| Compound | Case | Theory | Remark | Result |
|---|---|---|---|---|
| Mo(110)-(2×1)-O, 0.5 ML O in threefold hollow sites | one impact of a neutral 25 eV Ar atom, incident along the normal, on a line that passes 0.97 Å from Mo 0.1 Å below the top and 1.70 Å from Mo at the top, slab at 0 K | r2SCAN molecular dynamics | one trajectory, not a mean | end-of-run kinetic energy of the non-escaping atoms at t = 341 fs 4.77 eV; net potential energy gained by the end of the 341 fs simulation 7.43 eV; final energy loss to the surrounding solid through damping after 341 fs 5.41 eV |
| clean W(110) | one impact of a neutral 50 eV Ar atom, incident along the normal, aimed at a point 0.1 Å from the middle of the widest gap between the top atoms, on a line that passes 1.57 Å from W at the top and 1.73 Å from W at the top, slab at 0 K | r2SCAN molecular dynamics | one trajectory, not a mean | end-of-run kinetic energy of the non-escaping atoms at t = 633 fs 10.37 eV; net potential energy gained by the end of the 633 fs simulation 11.70 eV; final energy loss to the surrounding solid through damping after 633 fs 19.05 eV |
| pristine Si0.5Ge0.5(100) in the p(2×2) asymmetric-dimer configuration | one impact of a neutral 35 eV Ar atom, incident along the normal, aimed at a point 0.1 Å from the highest atom, which is Ge, on a line that passes 0.09 Å from Ge at the top and 1.84 Å from Ge 1.7 Å below the top, slab at 0 K | r2SCAN molecular dynamics | the slab is thin for this impact; one trajectory, not a mean | end-of-run kinetic energy of the non-escaping atoms at t = 486 fs 5.32 eV; net potential energy gained by the end of the 486 fs simulation 12.52 eV; final energy loss to the surrounding solid through damping after 486 fs 14.46 eV |